Computed values

With hybrid DFT (HSE06), we obtain for Sr₃TeS₂ [P-3m1, trigonal] a calculated E_g^dir of 2.98 eV and a calculated band gap in the presence of spin-orbit coupling of 2.06 eV.

Calculations on ordered In₀.₅Al₀.₅N [Pna2₁, orthorhombic] with hybrid DFT (HSE06) yield a calculated E_g^dir of 2.82 eV and a calculated band gap in the presence of spin-orbit coupling of 2.81 eV. Measurements on In0.5Al0.5N (alloy, wurtzite, P63mc) find an optical gap of 2.56 eV (film, sputtered on sapphire, degenerate n-type 10^20-10^21 cm-3, Burstein-Moss shifted).

With hybrid DFT (HSE06), we obtain for CuMgHgInTe4 [I-4] a calculated E_g^dir of 1.27 eV, a calculated band gap in the presence of spin-orbit coupling of 1.01 eV, a crystal density of 5.84 g/cm^3 and an energy above the convex hull of competing phases of 12 meV/atom.

Calculations on CsBaTa₂O₆F [P4/mmm, tetragonal] with hybrid DFT (HSE06) yield a calculated E_g^dir of 4.90 eV and a calculated band gap in the presence of spin-orbit coupling of 4.17 eV.